{"formula": "Ca2AgTeO6", "sg": "P1", "case": "F substituting for O (site 4 of 6), 1 in 18", "xc": "SevenNet-l3i5 (machine-learned potential)", "substitution energy E_sub [eV]": -2.4}
{"formula": "wurtzite-stannite Cu2HgGeS4", "sg": "Pmn21", "case": "In substituting for Ge, 1 in 4", "xc": "r²SCAN+SOC", "substitution energy E_sub [eV]": -0.4}
{"formula": "hexagonal Y5Sn3", "sg": "P6_3/mcm, hexagonal", "case": "lanthanum substituting for yttrium (LaY) (15-fold site), on 1 of 20 sublattice sites", "xc": "DFT-HSE06", "remark": "doubtful: it includes the strain energy of another functional's geometry", "substitution energy E_sub [eV]": 0.2}
{"formula": "Chevrel-phase Mo3S4", "case": "boron substituting for sulfur (BS) (4-fold site), on 1 of 16 sublattice sites", "xc": "PET-MAD-S 1.6 (machine-learned potential)", "substitution energy E_sub [eV]": 3.3}
{"formula": "trigonal Ba5Nb4O15", "sg": "P-3m1, trigonal", "case": "nickel substituting for niobium (NiNb) (3-fold site), on 1 of 4 sublattice sites", "xc": "DFT-r2SCAN", "substitution energy E_sub [eV]": 10.2}
{"formula": "Pt2S3Se", "case": "phosphorus substituting for sulfur (PS) (site 3 of 3) in a sheet, on 1 of 18 sublattice sites", "xc": "DFT-PBEsol", "substitution energy E_sub [eV]": 1.1}
{"formula": "Ti4CuAl5", "sg": "P3m1", "case": "Zn substituting for Al (site 4 of 5), 1 in 20", "xc": "DFT-r2SCAN", "substitution energy E_sub [eV]": 0.5}
{"formula": "cubic Fe2Al3Si", "sg": "Fd-3m, cubic", "case": "copper substituting for aluminum (CuAl), on 1 of 12 sublattice sites", "xc": "DFT (LDA)", "remark": "doubtful: it includes the strain energy of another functional's geometry", "substitution energy E_sub [eV]": 0.6}
{"formula": "rhombohedral PdAl4Si", "sg": "R-3m, rhombohedral", "case": "gallium substituting for aluminum (GaAl) (4-fold site), on 1 of 16 sublattice sites", "xc": "DFT-PBEsol", "remark": "doubtful", "substitution energy E_sub [eV]": 0.1}
{"formula": "orthorhombic SrRh2B2", "sg": "Fddd, orthorhombic", "case": "tantalum substituting for strontium (TaSr), on 1 of 8 sublattice sites", "xc": "r²SCAN+SOC", "substitution energy E_sub [eV]": 4.3}
{"formula": "Sc4Pt3Ga", "sg": "R-3m", "case": "Si substituting for Ga, 1 in 4", "xc": "DFT-r2SCAN", "substitution energy E_sub [eV]": 0.2}
{"formula": "plattnerite (lead dioxide)", "case": "gold substituting for lead (AuPb), on 1 of 8 sublattice sites", "xc": "DFT-PBEsol", "substitution energy E_sub [eV]": 3.0}
{"formula": "monoclinic Ga2AlB2P5", "sg": "Cm, monoclinic", "case": "germanium substituting for gallium (GeGa) (site 2 of 2), on 1 of 10 sublattice sites", "xc": "N12", "remark": "doubtful: it includes the strain energy of another functional's geometry", "substitution energy E_sub [eV]": 1.5}
{"formula": "hexagonal LiO", "sg": "P63/mmc", "case": "Ca substituting for Li (site 1 of 2), 1 in 36", "xc": "DFT-PBEsol", "substitution energy E_sub [eV]": 0.2}
{"formula": "D019 Fe3Sn", "case": "zinc substituting for iron (ZnFe), on 1 of 18 sublattice sites", "xc": "DFT-HSE06", "remark": "doubtful: the cells may differ in a second way, such as a distortion that only some of them made, so their differences needn't come from the stated change", "substitution energy E_sub [eV]": -0.1}
{"formula": "hexagonal Nb3Se4", "sg": "P6_3/m, hexagonal", "case": "lithium substituting for niobium (LiNb), on 1 of 12 sublattice sites", "xc": "DFT-r2SCAN", "remark": "doubtful: it includes the strain energy of another functional's geometry", "substitution energy E_sub [eV]": 0.0}